compound	space group	method	remark	formation energy per atom [eV atom⁻¹]
AsTe2	C2/m	vdW-DF-cx	doubtful: it includes the strain energy of another functional's geometry	0.1